| crystal | symmetry | functional | remark | result |
|---|---|---|---|---|
| Bi6 In1 O36 Y17 | P1 | HSEsol | - | volume 15 Å³ per atom |
| Cu4 Ge2 Tm1 | P4₂/mnm | r²SCAN | 4f moments left out | magnetic moment 0.0 μB per atom |
| As2 Ca1 Zn2 | P-3m1 | r2SCAN+rVV10 | - | shear modulus 42 GPa; Young's modulus 104 GPa |
| Bi14MoO24 | P1 | HSE06 | - | calculated band gap 4.0 eV |